## W₂MoN₃ (space group P-6m2), Cᵢ (q = 0), 24-atom supercell
DFT-LDA results
density of states within about 0.4 eV of the Fermi level: 0.377 states/eV per atom

## SnSi₅C₆ (space group P3m1)
r2SCANh results
calculated widest gap near the Fermi level: 1.822 eV
calculated gap between filled and empty levels: 1.822 eV

## TiMoC (space group P3m1), (11-20) face, 7.5 Å slab
GGA-PBE results
remark: doubtful: it includes the strain energy of another functional's geometry
surface energy: 3.00 J/m²

## Na₃LiF₄ (space group Pm-3m)
PBE+D3(BJ) results
remark: doubtful: it includes the strain energy of another functional's geometry
energy of mixing from LiF and NaF in the Fm-3m structure: 51.39 meV/atom

## Mo₃S₄Se₂, 2D sheet
GGA-PBE results
remark: doubtful
ionization potential: 6.00 eV

## PdTa₂S₃Se₃, Bi_Se (site 1 of 3) in a sheet, 1 out of 9
r²SCAN results
remark: doubtful
work function: 5.40 eV

## AlBN₂, (010)-oriented film, ~10 Å thick, indexed on the ordered crystal's axes, outermost Al replaced by In
HSE results
remark: doubtful: this k-mesh is coarse for a metal
work function: 4.07 eV

## Sb4S3Te3 (space group C2/m), (010) surface, 8.1 Å film
r²SCAN results
ionization potential: 5.01 eV